Formula & Space group & Method & Remark & Result \\
\hline
orthorhombic Hf₃AlN(001)/cubic carbon(100) stack, lattice match 3 & - & r²SCAN+rVV10 with HSE06 band edges & this method failed a lab check: a barrier's change between two metals on one substrate & electron barrier 4.17 eV; hole barrier 1.13 eV \\
cubic SrN₂O₆(110) covered by cubic cadmium fluoride (110) & - & r²SCAN+rVV10 with HSE06 band edges & - & valence offset (film less substrate) -0.524 eV; conduction offset (film less substrate) -1.08 eV \\
Fm-3m MgS(100) on Fm-3m MnS(100) & - & r²SCAN+rVV10 & - & work of separation 1.21 J/m²; shortest distance across 2.60 Å; interface dipole -0.336 eV \\
tetragonal Pa₂HfSiN₂ & I-4m2 & DFT-r2SCAN & - & density 12.31 g/cm³; energy above competing phases 39 meV/atom; cohesive energy 7.00 eV/atom; states at Fermi level 0.48 per eV per atom \\
TiGeTe in bilayer form & - & r²SCAN+rVV10 & - & normal stiffness 37.1 GPa/nm; shear stiffness 34.4 GPa/nm; gap between the layers' outermost nuclei 2.99 Å \\
In₀.₅₆₂₅Al₀.₀₆₂₅Ga₀.₃₇₅As–AlAsSb (43.75% Sb) heterointerface on InP(001) & - & HSE06 with spin–orbit coupling & - & electron barrier from the first layer into the second 0.814 eV; hole barrier from the first layer into the second 0.0474 eV; calculated first layer's gap 0.691 eV; calculated second layer's gap 1.55 eV \\
InGaAs (68.75% In)–InGaAs (37.5% In) heterointerface on In₀.₆₂₅Al₀.₃₇₅As(001) & - & HSE06 with spin–orbit coupling & - & electron barrier from the first layer into the second 0.0992 eV; hole barrier from the first layer into the second -0.0548 eV; calculated first layer's gap 0.464 eV; calculated second layer's gap 0.508 eV \\
MoTeS/PtSSe bilayer & - & r²SCAN+rVV10 & - & binding energy 16.4 meV/Å²; spacing 3.36 Å; interface dipole 0.135 eV \\